First-principles data

According to optB88-vdW on rev-vdW-DF2 geometries, an ordered monolayer of the alkyne C8H6 (R-C≡CH → RCC* + ½ H2, R = phenyl) on (111) face of bare silver (grafting density 3.97 molecules/nm², 2 per simulation cell) (remark: this kind of calculation missed its lab check; such changes were mostly too negative; noisy by about 0.05 eV) has a work function shift ΔΦ on coating of -1.17 eV. At the rev-vdW-DF2 level, an ordered monolayer of the carboxylic acid C7H6O2 (R-COOH → RCOO* + H*, R = phenyl, H* on a surface anion) on uncoated GaN(10-10) substrate (grafting density 2.43 molecules/nm², 2 per simulation cell) (remark: this kind of calculation missed its lab check; such changes were mostly too negative) shows a work function shift ΔΦ on coating (vacuum-level step, excluding band bending) of -1.33 eV. According to BEEF-vdW on rev-vdW-DF2 geometries, an ordered monolayer of the thiol C6H5F9S (R-SH → RS* + ½ H2, R = 1H,1H,2H,2H-perfluorohexyl) on (111) face of bare aluminum (grafting density 3.63 molecules/nm², 1 per simulation cell) (remark: this kind of calculation missed its lab check; such changes were mostly too negative; a thicker slab binds a little more weakly) has a work function shift ΔΦ on coating of 0.90 eV. According to optB88-vdW on rev-vdW-DF2 geometries, an ordered monolayer of the sulfonic acid C4H10O3S (R-SO3H → RSO3* + H*, R = butyl, H* on a surface anion) on bare tetragonal SrTiO3(001), TiO2-ended (grafting density 2.2 molecules/nm², 2 per simulation cell) (remark: this kind of calculation missed its lab check; such changes were mostly too negative) has a work function shift ΔΦ on coating (vacuum-level step, excluding band bending) of -0.10 eV. According to BEEF-vdW on rev-vdW-DF2 geometries, an ordered monolayer of the silanetriol C6H7F9O3Si (O-H* + R-Si(OH)3 → O-Si(OH)2R* + H2O, R = 1H,1H,2H,2H-perfluorohexyl) on hydroxylated α-Al$_2$O$_3$(0001) slab with 15.3 bridging OH per nm² of surface (grafting density 3.41 molecules/nm², 2 per simulation cell) (remark: this kind of calculation missed its lab check; such changes were mostly too negative; the silanes aren't cross-linked) has a work function shift ΔΦ on coating (vacuum-level step, excluding band bending) of 1.34 eV. According to rev-vdW-DF2, an ordered monolayer of the alkene C8H7F9 (Si-H* + R-CH=CH2 → Si-CH2CH2R*, R = 1H,1H,2H,2H-perfluorohexyl) on hydrogen-terminated silicon (111) surface with a single hydrogen atom on every outermost silicon atom (grafting density 2.23 molecules/nm², 2 per simulation cell) (remark: this kind of calculation missed its lab check; such changes were mostly too negative) has a work function shift ΔΦ on coating (vacuum-level step, excluding band bending) of -0.16 eV. According to BEEF-vdW on rev-vdW-DF2 geometries, an ordered monolayer of the thiol C4H10S (R-SH → RS* + ½ H2, R = butyl) on bare CoSi2(111), ending in a Si-Co-Si trilayer (4.1 molecules per nm², 2 per cell) (remark: this kind of calculation missed its lab check; such changes were mostly too negative) has a work function shift ΔΦ on coating of -1.77 eV. According to r2SCAN+rVV10 on rev-vdW-DF2 geometries, an ordered monolayer of the phosphonic acid C12H11O3P (R-PO(OH)2 → RPO3H* + ½ H2, R = biphenyl-4-yl) on bare Ni(111) (4.81 molecules per nm², 2 per cell) (remark: this kind of calculation missed its lab check; such changes were mostly too negative) has a work function shift ΔΦ on coating of -1.53 eV.